r2SCAN+rVV10//rev-vdW-DF2 predicts that the reaction Ru(CH2CHCH2)2(cod)* → Ru(CH2CHCH2)(CH2CHCH)(cod)* + H* on Ru(0001) precovered with 1.9 CH2CHCH2 per nm² (1.59 nm² cell, cod: 1,5-cyclooctadiene) (remark: the same calculation in rev-vdW-DF2 missed its lab check on clean surfaces' barriers; any barrier to entering the layer is left out) has a transition-state level on the energy profile, with the gas-phase reactant as zero of -1.47 eV. DD-PBE0 on HSE06 geometries predicts that Mn on Ga's site next to interstitial F in wurtzite GaN in P63mc (charge -1, spin 2, about Cs symmetry, nucleus: Ga with 4 N at 1.94 to 1.95 Å, 3.19 Å from the atom with the most spin, mean of 2 alike) has a ⁶⁹Ga quadrupole coupling constant of 2.26 MHz and a local spin population from Voronoi analysis of 0.009 electrons. rev-vdW-DF2 gives the reaction SiHCl3* → SiHCl2* + Cl* on Co/Si-terminated CoSi(100) precovered with 8.5 Cl per nm² (simulation cell of 1.17 nm² in the surface plane) (remark: this method missed its lab check on clean surfaces' barriers; the saddle has no imaginary mode on a rigid slab; the layer rearranges into a higher form than its reference, and a lower one may exist; it binds differently on the clean surface) a TS energy shift, covered minus clean surface, gas-referenced of 3.34 eV. DFT (r2SCAN) gives Al on Si's site next to interstitial F in alpha-quartz SiO2 in P3221 (net spin 0 μB at charge 0 and 1 μB at charge -1) (remark: the same atoms are lower as another defect; a lower electronic state was found; one vibration describes it poorly; such values missed their lab check) a Huang–Rhys factor on the q = 0 potential energy surface, starting from the q = -1 structure of 30, an effective phonon frequency ħΩ for charge state 0 in the 0/-1 configuration coordinate diagram of 50 meV, a Huang–Rhys factor on the q = -1 potential energy surface, starting from the q = 0 structure of 87 and an effective phonon frequency ħΩ for charge state -1 in the 0/-1 configuration coordinate diagram of 47 meV. PBEsol ΔSCF on r2SCAN+rVV10 geometries gives a surface Co atom (bonded to 9 Co, and to Sn of the adsorbate; level with the adsorbate-free surface's top heavy atom; one of 2 alike) beside reacted SnCl4 (split into Sn (on Co) and 4 × Cl (on Co)) on pristine Co(0001) (surface concentration Γ = 1.19 nm⁻²) (remark: its lab check passed, but had no case like this; its calibration, in a metal, may not carry over; other products may be lower; about the mean of a spin-split line) a Co 2p3/2 core-level binding energy relative to E_F (calibrated against one experimental peak) of 778.20 eV. PBEsol on rescaled r2SCAN geometries gives one nitrogen atom introduced into the amorphous Ru37Ta37N26 structure (energetically preferred site at half saturation, equilibrated with an ideal N2 gas reservoir, averaged over cells) (remark: not checked against measurements; a learned potential made the glass) a gas pressure at 25 °C as log₁₀(p/bar) of -37.7, a gas pressure at 100 °C as log₁₀(p/bar) of -28.3 and a gas pressure at 400 °C as log₁₀(p/bar) of -11.7. HSE06 on r2SCAN geometries predicts that ZnO (P63mc) with Pb on 2.78% of the Zn sites (1.2×10²¹ cm⁻³) (periodic array of neutral dopants, at the undoped r2SCAN lattice, no spin-orbit coupling) (remark: not checked against measurements) has a doping-induced valence band edge shift (aligned at the host cores) of 0.009 eV, a spectral weight retained by the valence band edge of 93 % and a Pb contribution to the valence band maximum of 0.1 %. hybrid DFT (HSE06) gives the W_Hf–Sc_Hf center in monoclinic HfO2 (charge +2, spin 1/2, about C1 symmetry, nucleus: W with 7 O at 1.85 to 2.25 Å, part of the defect, 3.66 Å from the atom with the most spin) a local spin population from Voronoi analysis of -0.003 electrons, an integrated s spin density inside the atomic PAW sphere of -0.001 electrons and a d-projected spin magnetization within the atom's PAW sphere of -0.003 electrons. r2SCAN+rVV10 gives initially bare Si(111), with adatoms and rest atoms (2×2), after adsorbing 7.8 HF per nm² (1.53 nm² cell) (remark: a rebuilt layer, which a real surface needn't reach) a back bonds broken per computational cell of 12. DFT-LDA gives Ge-doped SrHfO3 perovskite (1 Ge replacing Hf per 8 f.u.) (P-1 symmetry, cell clamped at its zero-stress size and shape, pseudocubic a ≤ b ≤ c, single domain, T = 0 K) (remark: not checked against measurements; functionals give different space groups) a b-axis large-signal dielectric constant κ for a ±1 MV/cm field swing of 31.2, a P_ind along b at 1 MV/cm of 2.67 μC/cm2 and an energy storage density at 1 MV/cm along b of 1.33 J/cm³. r2SCAN+rVV10 predicts that an isolated slab with 6 metal-atom layers built from bulk ferroelectric Pca21 HfO2 in the (100) orientation (Ps ∥ c, 1×2 cell, bare, 1 substitutional Zr on the Hf site per 51 Å² cell, dopants in the subsurface (second) cation layer) (remark: not checked against measurements) has an average bond-vector change from doping in cation layer 1, counting from the doped side of 0.01 angstrom, an average bond-vector change from doping in cation layer 2, counting from the doped side of 0.02 angstrom, an average bond-vector change from doping in cation layer 3, counting from the doped side of 0.01 angstrom, an average bond-vector change from doping in cation layer 4, counting from the doped side of 0.00 angstrom, an average bond-vector change from doping in cation layer 5, counting from the doped side of 0.01 angstrom and an average bond-vector change from doping in cation layer 6, counting from the doped side of 0.00 angstrom. r2SCAN+rVV10 gives the XeF2 + clean bixbyite Y2O3(111) system (coverage 0.52 × 10¹⁴ cm⁻², molecular state) (remark: at best metastable, as a reacted form is lower in r2SCAN+rVV10) a surface distortion energy of 0.05 eV, an adsorbate distortion energy of 0.01 eV, an interaction energy between the distorted adsorbate and distorted surface of -0.58 eV, a nonlocal vdW term of the adsorption energy of -0.19 eV, a zero-point vibrational energy difference upon adsorption of 0.02 eV and a maximum harmonic frequency of the adsorbate of 518 cm^-1. harmonic transition-state theory on optB88-vdW//rev-vdW-DF2 gives N2H4* → 2 NH2* on CH2CHCH2-precovered Ir(211) (1.8 CH2CHCH2/nm²) (simulation cell of 1.09 nm² in the surface plane) (remark: the same calculation in rev-vdW-DF2 missed its lab check on clean surfaces' barriers; any barrier to entering the layer is left out) a common logarithm of the reaction probability per surface collision from the gas phase at 300 °C, layer blocking not included of 0.0. hybrid DFT (HSE06) predicts that interstitial H near the interface of amorphous HfO2 on amorphous SiO2 (4.0 Å into the amorphous HfO2 from interface 1, bonded to 1 O at charge +2, bonded to 3 Hf at charge -1) (remark: one site in one model; a metastable level; the H stays a proton, with its electrons on the stack's own atoms; its depth differs with its charge; this method missed its lab check; includes rebonding) has a charge transition level above the a-HfO2 VBM for -1 → 0, at the fixed geometry of the initial charge state of 0.36 eV, a relaxation energy after the vertical transition from charge -1 to 0 of 2.04 eV and a ΔQ (0/-1) of 16.8 amu^½ Å. r2SCAN+rVV10 predicts that the reaction O-H* + AlMeCl2 → O-AlCl2* + CH4 (first ligand exchange) on hydroxylated α-Al2O3(0001) (15.3 bridging OH nm⁻²) (periodic cell with a 1.37 nm² cross section) has a change in zero-point energy from the adsorbed initial state to the transition state of -0.13 eV, a vibrational zero-point contribution to the saddle-point energy relative to the reactants at infinite separation of -0.07 eV, a change in zero-point energy upon adsorption, before any reaction of 0.07 eV and a vibrational zero-point energy of the separated products relative to the separated reactants of -0.01 eV. r2SCAN+rVV10 predicts that the ligand transfer F* + HI → I* + HF, which hands I to a top In atom (originally bonded to 6 F) on (01-12) InF3 surface (lateral cell area of 1.17 nm²) (remark: this method missed its lab check on barriers; a more strongly bound state lies off this path) has an overall energy barrier, desorption included (largest energy rise from any state to any later state) of 0.55 eV. PBEsol + Kubo-Greenwood predicts that randomly placed interstitial B atoms in Al3Sc in Pm-3m (2.9 per 100 lattice sites, atoms at rest, averaged over directions) (remark: not checked against measurements) has a residual electrical resistivity of 25.8 μΩ·cm and a ρ_res/c (c = defect concentration) of 8.9 μΩ cm per % of sites. optB86b-vdW predicts that a two-layer MgBr2 slab with parallel orientation and AbC-AbC stacking order (stacking sequence read from the bottom up, capital letters denote anions) (remark: not checked against measurements; sensitive to the choice of valence shells) has a van der Waals gap (distance between facing atomic planes) of 3.247 angstrom. DFT (r2SCAN) predicts that the recoil ejection of Ga from the surface of bare GaAs(110) (kick along the outward normal to the Ga atom, which has 3 Ga-As bonds to the surface and lies 0.66 Å below the highest atom, 1.35 nm² cell at 0 K) (remark: not checked against measurements) has an E_removal (neutral Ga to infinite separation, unrelaxed) of 5.77 eV. optB88-vdW//rev-vdW-DF2 gives SiHI2 adsorbed on Si-terminated Mo3Si(110) precovered with 11.8 Si per nm² (1.35 nm² cell) (remark: the same calculation in rev-vdW-DF2 missed its lab check on clean surfaces) an E_f [HI(g)/SiH4(g)/H2(g) reference] of -2.46 eV. r2SCAN-D4//ωB97X-D3(BJ) gives the gas-phase ligand-exchange reaction Al(CH3)2Cl + SiH2I2 → Al(CH3)2I + SiH2ClI (remark: not checked against measurements) a molar reaction enthalpy Δ_rH at T = 298 K of 0.3 kJ/mol. RPBE ΔSCF on r2SCAN+rVV10 geometries gives a C atom (bonded to 3 C and Ru; C-C 1.43 to 1.52 Å, C-Ru 2.23 Å) of intact adsorbed (2,4-dimethylpentadienyl)(ethylcyclopentadienyl)ruthenium on clean RuAl(110) (surface concentration Γ = 1.00 nm⁻²) (remark: not checked against measurements; partly dissociated, with a bond stretched by over 18%) a core-level C 1s binding-energy shift (relative to C bonded to 3 C and Ru in gaseous Ru(EtCp)(dmpd), 1.43, 1.43, 1.50 and 2.15 Å from its heavy neighbours, after adding the adsorbate-free surface's work function) of -1.25 eV. transition-state theory on HSE06-D3(BJ)//r2SCAN+rVV10 gives the reaction Al-N-H* + SiH2Cl2 → Al-N-SiH2Cl* + HCl (next cycle's ligand exchange; following N-H* + AlMe3 → N-AlMe2* + CH4 and then N-AlMe2* + NH3 → N-AlMe(NH2)* + CH4 and then N-AlMe(NH2)* + NH3 → N-Al(NH2)2* + CH4; the grafted Al is bonded to one N and two NH2 of the surface) on β-phase Si3N4(0001) at coverages of 6.0 NH2 nm⁻² and 6.0 NH nm⁻² (periodic cell with a 1.50 nm² cross section) (remark: r2SCAN+rVV10 missed its lab check on barriers; the products lie above the transition state) a log10 of the rate constant (s⁻¹) for reaction from the adsorbed state at 100 °C of 6.0, a log10 of the rate constant (s⁻¹) for reaction from the adsorbed state at 200 °C of 7.3, a log10 of the rate constant (s⁻¹) for reaction from the adsorbed state at 300 °C of 8.1 and a log10 of the rate constant (s⁻¹) for reaction from the adsorbed state at 400 °C of 8.6. r2SCAN with HSE06 band edges + a polaron self-interaction correction predicts that a Na_Al center in cubic InAl3As4 in P-43m, cubic (ordered alloy) (remark: not converged with the cell's size; a charge may not be stable) has a 0–0 transition energy for electron capture starting from charge state -1 of 1.17 eV, a reorganization energy for electron capture by the q = -1 defect of 0.29 eV, an average phonon energy ⟨ħω⟩ for electron trapping at a defect of charge -1 of 26 meV, a lower limit of the Huang-Rhys parameter for electron capture at q = -1 of 11.1, a classical barrier height E_b for radiationless electron capture at defect charge -1 of 0.67 eV and a PL FWHM (300 K, electron capture, initial charge -1) of 0.30 eV.